Q: What does PBEsol on HSE06 geometries give for Co_Ti in rutile TiO2 (space group #136) (charge +2, spin 3/2, about Cs symmetry, nucleus: Ti with 6 O at 1.82 to 2.17 Å, 2.17 Å from the atom with the most spin) (remark: not checked against measurements; a lower, rearranged state exists)?
A: The quadrupole coupling eQVzz/h of ⁴⁷Ti is 19.3 MHz.